Calculated properties

| compound | symmetry | case | theory | result |
|---|---|---|---|---|
| (010)-oriented Hf3Zr2Ni2 surface | Cmmm | no spin | r2SCAN | surface energy σ 1.63 J/m^2 |
| HgIn2Se4 | I-4 | - | AFQMC on cohesion (against r2SCAN+rVV10) | ΔE_coh (AFQMC − DFT) -0.09 eV atom⁻¹ |
| Fe7Co | Im-3m | double counting: fixed, bands: r2scan, kelvin: 600 | r2SCAN+DMFT at 600 K with a fixed double counting | magnetic-ion character at the poorer band edge in DMFT, set to 0 if gapless or if a wide band determines the gap 0.00 % |
| GaCr5Se8 | F-43m | double counting: following, bands: pbesol, kelvin: 600 | PBEsol+DMFT at 600 K, paramagnetic | paramagnetic DMFT band gap 0.8 eV; maximum persistent local moment μ_loc (one Cartesian component, paramagnetic DMFT) 4.57 Bohr magnetons; largest equal-time local moment along one axis in DMFT 4.62 Bohr magnetons |